Relaxed structures from a DFT study of Zr substituting for Rh at the Σ3 (112)[1-10] symmetric tilt grain boundary in CsCl-type RhAl

They can include metastable forms and reference structures, such as a clean host or a free molecule. Learned potentials proposed many of the starting structures, and made any amorphous part.

A slab (96 Al and 96 Rh atoms), relaxed in r2SCAN with the first 24 atoms held:
192
Lattice="8.4246 5.159 0 -8.4246 5.159 0 0 0 41.01" pbc="T T F"
Rh -4.213 4.344 18.525
Rh 0 4.344 18.525
Rh 4.213 4.344 18.525
Rh 0 9.503 18.525
Al 0 1.785 18.557
Al -4.212 6.944 18.557
Al 0 6.944 18.557
Al 4.212 6.944 18.557
Rh -2.107 2.648 19.896
Rh 2.106 2.648 19.896
Al -6.319 5.22 19.896
Al -2.106 5.22 19.896
Al 2.106 5.22 19.896
Al 6.318 5.22 19.896
Rh -2.106 7.807 19.896
Rh 2.106 7.807 19.896
Al 0 1.784 21.236
Al -4.212 6.943 21.236
Al 0 6.943 21.236
Al 4.212 6.943 21.236
Rh -4.213 4.344 21.27
Rh 0 4.344 21.27
Rh 4.213 4.344 21.27
Rh 0 9.503 21.27
Rh -2.11 2.555 5.517
Al -4.197 3.443 6.459
Al -0.025 3.445 6.456
Al 4.193 3.426 6.511
Al 0.005 8.586 6.511
Rh -0.054 0.809 6.555
Rh -4.226 6.026 6.58
Rh 0.003 6.026 6.58
Rh 4.253 5.966 6.553
Al 2.07 1.666 7.512
Al -2.113 6.835 7.545
Al 2.129 6.825 7.512
Rh -6.322 4.234 7.636
Rh 2.096 4.234 7.637
Al -2.114 1.646 7.688
Rh 6.313 4.207 7.663
Rh -2.112 4.285 7.696
Al 4.197 5.153 8.847
Al 0.001 10.312 8.848
Rh 0.01 2.574 8.912
Al -4.222 5.154 8.85
Al -0.004 5.154 8.85
Rh -4.225 7.729 8.914
Rh -0.001 7.729 8.914
Rh 4.188 7.734 8.912
Al -2.113 3.446 10.048
Al 2.102 3.446 10.037
Al -2.113 8.595 10.043
Al 2.096 8.605 10.037
Rh -6.321 6.023 10.097
Rh -2.113 6.022 10.097
Rh 2.095 6.024 10.097
Rh 6.312 6.023 10.115
Al -0.001 1.726 11.292
Rh -4.221 4.304 11.309
Rh -0.003 4.304 11.31
Rh 4.207 4.304 11.302
Al -4.219 6.881 11.293
Al -0.006 6.881 11.294
Al 4.201 6.885 11.293
Rh -0.007 9.463 11.303
Rh -2.112 2.6 12.524
Rh 2.102 2.6 12.52
Al -6.324 5.174 12.5
Al -2.111 5.172 12.502
Al 2.101 5.174 12.5
Al 6.313 5.169 12.512
Rh -2.112 7.753 12.516
Rh 2.099 7.76 12.52
Rh -0.004 0.875 13.721
Al -4.217 3.462 13.721
Al -0.004 3.462 13.721
Al 4.207 3.461 13.72
Rh -4.217 6.035 13.724
Rh -0.005 6.035 13.724
Rh 4.207 6.034 13.721
Al -0.004 8.62 13.72
Al -2.109 1.743 14.949
Al 2.103 1.744 14.948
Rh -6.322 4.33 14.945
Rh -2.109 4.329 14.946
Rh 2.103 4.33 14.945
Rh 6.315 4.326 14.943
Al -2.109 6.901 14.949
Al 2.103 6.903 14.948
Rh -4.215 2.607 16.123
Rh -0.002 2.607 16.123
Rh 4.21 2.607 16.124
Rh -0.002 7.766 16.124
Al -0.002 0.033 16.169
Al -4.215 5.192 16.169
Al -0.002 5.192 16.169
Al 4.21 5.192 16.169
Al -2.107 3.476 17.413
Al 2.105 3.476 17.413
Rh -6.32 6.069 17.388
Rh -2.107 6.069 17.388
Rh 2.105 6.069 17.388
Rh 6.317 6.068 17.386
Al -2.107 8.634 17.414
Al 2.105 8.635 17.413
Al -2.107 3.475 22.377
Al 2.106 3.474 22.377
Rh -6.32 6.068 22.407
Rh -2.107 6.069 22.406
Rh 2.105 6.068 22.406
Rh 6.317 6.068 22.407
Al -2.107 8.634 22.377
Al 2.105 8.634 22.377
Al -0.003 0.032 23.625
Al -4.214 5.191 23.625
Al -0.003 5.191 23.625
Al 4.21 5.191 23.625
Rh -4.215 2.606 23.672
Rh -0.002 2.606 23.671
Rh 4.21 2.606 23.672
Rh -0.002 7.765 23.672
Al -2.109 1.74 24.839
Al 2.103 1.739 24.841
Rh -2.109 4.325 24.849
Al -2.109 6.899 24.842
Al 2.102 6.899 24.841
Rh -6.322 4.324 24.851
Rh 2.103 4.324 24.851
Rh 6.315 4.324 24.852
Rh -0.005 0.876 26.072
Al -4.217 3.461 26.073
Al -0.004 3.461 26.073
Al 4.209 3.461 26.076
Rh -4.216 6.035 26.072
Rh -0.005 6.035 26.072
Rh 4.208 6.035 26.072
Al -0.005 8.62 26.075
Rh -2.111 2.594 27.275
Rh 2.103 2.592 27.28
Al -6.325 5.171 27.281
Al -2.111 5.174 27.285
Al 2.101 5.171 27.281
Al 6.313 5.172 27.281
Rh -2.112 7.753 27.283
Rh 2.099 7.751 27.279
Al -0.005 1.726 28.508
Rh -4.221 4.309 28.489
Rh -0.004 4.309 28.489
Rh 4.209 4.314 28.495
Al -4.215 6.885 28.509
Al -0.009 6.884 28.509
Al 4.205 6.885 28.508
Rh -0.009 9.472 28.495
Al -2.113 3.435 29.703
Al 2.106 3.432 29.712
Rh -6.323 6.016 29.701
Rh -2.113 6.017 29.703
Rh 2.096 6.016 29.701
Rh 6.311 6.016 29.703
Al -2.113 8.597 29.728
Al 2.092 8.591 29.712
Rh -0.006 2.572 30.91
Rh -4.205 7.731 30.911
Rh -0.023 7.731 30.911
Rh 4.203 7.731 30.909
Al -4.219 5.15 30.958
Al -0.009 5.15 30.957
Al 4.213 5.15 30.973
Al 8.408 5.15 30.973
Al -2.115 1.728 32.141
Al 2.096 1.703 32.141
Rh -6.33 4.278 32.081
Rh -2.114 4.288 32.07
Rh 2.101 4.278 32.081
Al 2.1 6.862 32.141
Rh 6.31 4.247 32.16
Al -2.114 6.89 32.245
Rh -4.199 5.953 33.332
Rh -0.029 5.954 33.331
Rh -0.009 0.763 33.364
Al 4.22 3.358 33.45
Rh 4.205 5.921 33.365
Al -4.237 3.382 33.476
Al 0.01 3.383 33.477
Al -0.024 8.517 33.451
Rh 2.12 2.542 34.404
Rh -2.114 2.63 34.419
Al -2.114 5.173 34.419
Al 6.31 5.337 34.447
Rh 2.077 7.702 34.404
Al -6.318 5.129 34.492
Al 2.088 5.13 34.492

A slab (96 Al, 95 Rh and 1 Zr atoms), relaxed in r2SCAN with the first 24 atoms held:
192
Lattice="8.4246 5.159 0 -8.4246 5.159 0 0 0 41.01" pbc="T T F"
Rh -4.213 4.344 18.525
Rh 0 4.344 18.525
Rh 4.213 4.344 18.525
Rh 0 9.503 18.525
Al 0 1.785 18.557
Al -4.212 6.944 18.557
Al 0 6.944 18.557
Al 4.212 6.944 18.557
Rh -2.107 2.648 19.896
Rh 2.106 2.648 19.896
Al -6.319 5.22 19.896
Al -2.106 5.22 19.896
Al 2.106 5.22 19.896
Al 6.318 5.22 19.896
Rh -2.106 7.807 19.896
Rh 2.106 7.807 19.896
Al 0 1.784 21.236
Al -4.212 6.943 21.236
Al 0 6.943 21.236
Al 4.212 6.943 21.236
Rh -4.213 4.344 21.27
Rh 0 4.344 21.27
Rh 4.213 4.344 21.27
Rh 0 9.503 21.27
Al -4.217 3.418 6.513
Al -0.005 3.418 6.513
Al 4.208 3.418 6.513
Al -0.005 8.577 6.513
Rh -0.005 0.828 6.588
Rh -4.217 5.987 6.588
Rh -0.005 5.987 6.588
Rh 4.208 5.987 6.588
Al -2.111 1.67 7.526
Al 2.101 1.67 7.526
Al -2.111 6.829 7.526
Al 2.101 6.829 7.526
Rh -6.323 4.226 7.651
Rh -2.111 4.226 7.651
Rh 2.101 4.226 7.651
Rh 6.314 4.226 7.651
Rh -0.006 2.564 8.915
Al -4.218 5.149 8.858
Al -0.006 5.149 8.858
Al 4.206 5.149 8.858
Rh -4.219 7.723 8.915
Rh -0.006 7.723 8.915
Rh 4.206 7.723 8.915
Al -0.006 10.308 8.858
Al -2.112 3.436 10.038
Al 2.1 3.436 10.038
Al -2.112 8.595 10.038
Al 2.1 8.595 10.038
Rh -6.325 6.019 10.101
Rh -2.112 6.019 10.101
Rh 2.1 6.019 10.101
Rh 6.312 6.019 10.101
Al -0.005 1.718 11.295
Rh -4.218 4.297 11.304
Rh -0.006 4.297 11.304
Rh 4.207 4.297 11.304
Al -4.218 6.877 11.295
Al -0.005 6.877 11.295
Al 4.207 6.877 11.295
Rh -0.006 9.456 11.304
Rh -2.111 2.597 12.522
Rh 2.101 2.597 12.522
Al -6.323 5.169 12.501
Al -2.111 5.168 12.501
Al 2.101 5.168 12.501
Al 6.314 5.169 12.501
Rh -2.111 7.755 12.522
Rh 2.101 7.756 12.522
Rh -0.004 0.871 13.721
Al -4.216 3.458 13.721
Al -0.004 3.458 13.721
Al 4.208 3.458 13.721
Rh -4.216 6.03 13.721
Rh -0.004 6.03 13.721
Rh 4.208 6.03 13.721
Al -0.004 8.617 13.721
Al -2.109 1.74 14.947
Al 2.103 1.74 14.947
Rh -6.321 4.327 14.945
Rh -2.109 4.327 14.945
Rh 2.103 4.327 14.945
Rh 6.315 4.327 14.945
Al -2.109 6.899 14.947
Al 2.103 6.899 14.947
Rh -4.214 2.605 16.123
Rh -0.002 2.605 16.123
Rh 4.21 2.605 16.123
Rh -0.002 7.763 16.123
Al -0.002 0.031 16.169
Al -4.214 5.19 16.169
Al -0.002 5.19 16.169
Al 4.21 5.19 16.169
Al -2.107 3.475 17.413
Al 2.105 3.475 17.413
Rh -6.319 6.068 17.387
Rh -2.107 6.068 17.387
Rh 2.105 6.067 17.387
Rh 6.317 6.068 17.387
Al -2.107 8.634 17.413
Al 2.105 8.634 17.413
Al -2.107 3.475 22.377
Al 2.105 3.475 22.377
Rh -6.319 6.068 22.407
Rh -2.108 6.068 22.406
Rh 2.105 6.068 22.407
Rh 6.317 6.068 22.407
Al -2.107 8.634 22.377
Al 2.105 8.634 22.377
Al -0.002 0.032 23.624
Al -4.215 5.192 23.626
Al -0.003 5.191 23.624
Al 4.21 5.192 23.625
Rh -4.215 2.606 23.673
Rh -0.002 2.606 23.671
Rh 4.21 2.607 23.671
Rh -0.002 7.765 23.671
Al -2.109 1.742 24.841
Al 2.103 1.741 24.84
Al -2.11 6.9 24.84
Al 2.103 6.9 24.842
Rh -6.322 4.325 24.852
Rh -2.109 4.325 24.852
Rh 2.103 4.325 24.852
Rh 6.315 4.325 24.852
Rh -0.004 0.876 26.071
Al -4.217 3.464 26.076
Al -0.004 3.461 26.073
Al 4.208 3.461 26.074
Rh -4.217 6.038 26.073
Rh -0.005 6.036 26.071
Rh 4.208 6.035 26.074
Al -0.005 8.62 26.073
Rh -2.11 2.594 27.282
Rh 2.102 2.593 27.282
Al -6.322 5.172 27.279
Al -2.114 5.172 27.279
Al 2.101 5.172 27.28
Al 6.312 5.172 27.28
Rh -2.114 7.752 27.282
Rh 2.098 7.753 27.282
Al -0.006 1.724 28.5
Rh -4.219 4.317 28.49
Rh -0.005 4.312 28.49
Rh 4.206 4.308 28.499
Al -4.219 6.889 28.524
Al -0.007 6.883 28.499
Al 4.205 6.889 28.501
Rh -0.008 9.472 28.49
Al 2.107 3.435 29.72
Al -2.115 3.451 29.729
Rh -6.324 6.016 29.698
Rh -2.115 6.015 29.697
Rh 2.101 6.017 29.702
Rh 6.308 6.016 29.702
Al -2.122 8.594 29.719
Al 2.1 8.611 29.729
Rh -4.221 2.598 30.888
Rh -0.017 2.573 30.892
Rh 0 7.731 30.892
Al -0.015 5.143 30.965
Al 4.204 5.146 30.953
Al -4.221 5.176 31.01
Rh -4.22 7.719 30.964
Al -0.003 10.302 30.964
Al -2.124 1.722 32.131
Al 2.069 1.7 32.117
Rh -6.301 4.32 32.138
Rh -2.144 4.32 32.137
Rh 2.083 4.266 32.113
Rh 6.324 4.266 32.112
Al -2.086 6.858 32.115
Al 2.106 6.881 32.131
Rh -0.067 0.791 33.345
Rh 4.203 5.944 33.306
Rh 0.05 5.951 33.346
Al -4.222 3.238 33.4
Al -0.008 3.345 33.397
Al -0.01 8.504 33.399
Al 4.201 3.543 33.545
Zr -4.22 5.983 33.963
Rh 2.104 2.39 34.421
Rh -2.12 2.569 34.434
Rh -2.125 7.548 34.419
Rh 2.101 7.728 34.434
Al 2.133 5.157 34.502
Al 6.274 5.155 34.5
Al -6.775 4.999 34.77
Al -1.666 4.997 34.768

A slab (96 Al, 95 Rh and 1 Zr atoms), relaxed in r2SCAN with the first 24 atoms held:
192
Lattice="8.4246 5.159 0 -8.4246 5.159 0 0 0 41.01" pbc="T T F"
Rh -4.213 4.344 18.525
Rh 0 4.344 18.525
Rh 4.213 4.344 18.525
Rh 0 9.503 18.525
Al 0 1.785 18.557
Al -4.212 6.944 18.557
Al 0 6.944 18.557
Al 4.212 6.944 18.557
Rh -2.107 2.648 19.896
Rh 2.106 2.648 19.896
Al -6.319 5.22 19.896
Al -2.106 5.22 19.896
Al 2.106 5.22 19.896
Al 6.318 5.22 19.896
Rh -2.106 7.807 19.896
Rh 2.106 7.807 19.896
Al 0 1.784 21.236
Al -4.212 6.943 21.236
Al 0 6.943 21.236
Al 4.212 6.943 21.236
Rh -4.213 4.344 21.27
Rh 0 4.344 21.27
Rh 4.213 4.344 21.27
Rh 0 9.503 21.27
Al -4.217 3.42 6.513
Al -0.005 3.42 6.513
Al 4.207 3.42 6.513
Al -0.005 8.579 6.513
Rh -0.005 0.831 6.588
Rh -4.217 5.99 6.588
Rh -0.005 5.99 6.588
Rh 4.207 5.99 6.588
Al -2.112 1.672 7.527
Al 2.101 1.672 7.527
Al -2.112 6.831 7.527
Al 2.101 6.831 7.527
Rh -6.323 4.228 7.652
Rh -2.111 4.228 7.652
Rh 2.101 4.228 7.652
Rh 6.313 4.228 7.652
Rh -0.007 2.566 8.915
Al -4.219 5.151 8.858
Al -0.006 5.151 8.858
Al 4.206 5.151 8.858
Rh -4.219 7.725 8.915
Rh -0.007 7.725 8.915
Rh 4.206 7.725 8.915
Al -0.006 10.31 8.858
Al -2.113 3.438 10.039
Al 2.1 3.438 10.039
Al -2.113 8.597 10.039
Al 2.1 8.597 10.039
Rh -6.325 6.021 10.101
Rh -2.112 6.021 10.101
Rh 2.1 6.021 10.101
Rh 6.312 6.021 10.101
Al -0.006 1.72 11.295
Rh -4.218 4.299 11.305
Rh -0.006 4.299 11.305
Rh 4.206 4.299 11.305
Al -4.218 6.879 11.295
Al -0.006 6.879 11.295
Al 4.207 6.879 11.295
Rh -0.006 9.458 11.305
Rh -2.111 2.598 12.522
Rh 2.101 2.598 12.522
Al -6.323 5.17 12.501
Al -2.111 5.17 12.501
Al 2.101 5.17 12.501
Al 6.313 5.17 12.501
Rh -2.111 7.757 12.522
Rh 2.101 7.757 12.522
Rh -0.004 0.873 13.722
Al -4.216 3.46 13.721
Al -0.004 3.46 13.721
Al 4.208 3.46 13.721
Rh -4.216 6.032 13.722
Rh -0.004 6.032 13.722
Rh 4.208 6.032 13.722
Al -0.004 8.619 13.721
Al -2.109 1.742 14.948
Al 2.103 1.741 14.948
Rh -6.321 4.328 14.945
Rh -2.109 4.328 14.945
Rh 2.103 4.328 14.945
Rh 6.315 4.328 14.946
Al -2.109 6.901 14.948
Al 2.103 6.901 14.948
Rh -4.214 2.606 16.123
Rh -0.002 2.606 16.123
Rh 4.21 2.606 16.123
Rh -0.002 7.764 16.123
Al -0.002 0.032 16.169
Al -4.215 5.191 16.169
Al -0.002 5.191 16.169
Al 4.21 5.191 16.169
Al -2.107 3.475 17.414
Al 2.105 3.475 17.414
Rh -6.319 6.068 17.387
Rh -2.107 6.068 17.387
Rh 2.105 6.068 17.387
Rh 6.317 6.069 17.387
Al -2.107 8.634 17.413
Al 2.105 8.634 17.413
Al -2.107 3.475 22.377
Al 2.105 3.475 22.377
Rh -6.32 6.069 22.407
Rh -2.107 6.069 22.406
Rh 2.105 6.069 22.406
Rh 6.317 6.068 22.407
Al -2.107 8.634 22.377
Al 2.105 8.634 22.377
Al -0.002 0.033 23.625
Al -4.215 5.192 23.624
Al -0.002 5.192 23.624
Al 4.21 5.192 23.625
Rh -4.214 2.606 23.672
Rh -0.002 2.607 23.672
Rh 4.21 2.607 23.671
Rh -0.002 7.766 23.671
Al -2.109 1.741 24.841
Al 2.102 1.742 24.84
Al -2.109 6.901 24.84
Al 2.104 6.9 24.84
Rh -6.321 4.326 24.852
Rh -2.109 4.325 24.85
Rh 2.103 4.326 24.852
Rh 6.315 4.325 24.852
Rh -0.005 0.878 26.073
Al -4.216 3.462 26.074
Al -0.005 3.463 26.074
Al 4.207 3.464 26.074
Rh -4.216 6.037 26.071
Rh -0.005 6.037 26.071
Rh 4.208 6.037 26.074
Al -0.004 8.623 26.074
Rh -2.111 2.593 27.282
Rh 2.1 2.595 27.28
Al -6.324 5.175 27.282
Al -2.112 5.172 27.276
Al 2.1 5.175 27.282
Al 6.313 5.173 27.281
Rh -2.112 7.755 27.282
Rh 2.102 7.754 27.28
Al -0.005 1.73 28.512
Rh -4.218 4.315 28.492
Rh -0.008 4.315 28.49
Rh 4.205 4.317 28.495
Al -4.221 6.888 28.499
Al -0.005 6.888 28.5
Al 4.205 6.889 28.512
Rh -0.006 9.475 28.495
Al -2.114 3.435 29.717
Al 2.093 3.442 29.71
Rh -6.321 6.023 29.705
Rh -2.114 6.018 29.692
Rh 2.094 6.024 29.705
Rh 6.312 6.013 29.709
Al -2.113 8.602 29.721
Al 2.105 8.601 29.711
Rh -4.217 2.583 30.914
Rh -0.011 2.584 30.914
Rh 4.195 2.579 30.897
Rh 0 7.739 30.898
Al -4.205 5.165 30.979
Al -0.025 5.166 30.979
Al 4.204 5.161 30.97
Al 8.417 5.16 30.971
Al -2.114 1.686 32.135
Rh 6.309 4.236 32.142
Rh -6.29 4.305 32.09
Rh -2.115 4.281 32.102
Rh 2.059 4.307 32.087
Al -2.114 6.867 32.123
Al 2.108 1.711 32.159
Al 2.086 6.871 32.16
Rh 0.007 0.788 33.347
Rh 4.189 5.946 33.35
Al 4.138 3.448 33.374
Rh -4.103 6.024 33.405
Rh -0.123 6.025 33.405
Al 0.052 8.605 33.385
Al -4.232 3.382 33.504
Al 0.005 3.381 33.499
Rh -2.113 2.47 34.401
Rh 2.132 2.566 34.417
Rh 2.067 7.726 34.418
Al -6.274 5.173 34.493
Al 2.045 5.172 34.492
Al -2.111 4.871 34.554
Al 6.315 5.161 34.563
Zr -2.128 7.537 34.955
